Simulation summary

At the PET-OMat-S (machine-learned potential) level, MnCo2Ga3 (space group P4/mmm, no. 123) (-3.6% biaxial strain parallel to (110), zero out-of-plane strain) (remark: without LO-TO splitting) shows a top optical phonon of 292 cm-1. According to LDA+SOC, LiScSTe (space group P3m1, no. 156) (at the lattice parameters of LiLuSTe) (remark: without LO-TO splitting) has a top optical phonon of 371 cm-1. According to PBEsol, AgIn2AsS2 (space group I-4m2, no. 119) (at 2 GPa) (remark: without LO-TO splitting) has a top optical phonon of 302 cm-1. According to PET-MAD-S 1.6 (machine-learned potential), BeZn3TeS3 (space group R3m, no. 160) (remark: without LO-TO splitting) has a top optical phonon of 494 cm-1. According to PET-OMat-S (machine-learned potential), ordered Ca0.2Ba0.8Se0.6S0.4 (space group Cm, no. 8) (remark: without LO-TO splitting) has a top optical phonon of 209 cm-1. According to PBEsol, BaGeAs2O8 (space group C2/m, no. 12) (remark: without LO-TO splitting) has a top optical phonon of 897 cm-1. At the PET-OMAD-S (machine-learned potential) level, MgCuAl (space group Cmcm, no. 63) (remark: without LO-TO splitting) shows a top optical phonon of 450 cm-1. At the GFN1-xTB (tight binding) level, GeC (space group Imm2) (remark: without LO-TO splitting) shows a top optical phonon of 954 cm-1.